compound & system & theory & remark & ¹⁷O C_Q [MHz] & η_Q \\
\hline
InGaZnO4 with an amorphous structure & O atom (bonded to 1 Ga and 2 Zn; 2.68 Å from the defect) at an O vacancy holding one H (charge -1; as H on metal; the missing O was bonded to 1 Ga and 2 Zn; nearest metals Zn at 1.9 Å, Ga at 2.0 Å, Zn at 2.1 Å, Ga at 2.6 Å and Zn at 2.9 Å) & r2SCAN & such values missed their lab check; a learned potential made the glass; metals trap two of the electrons, and in HSE06 such forms are almost never as stable as charge +1; includes a lasting rearrangement of the glass & 4.99 & 0.17 \\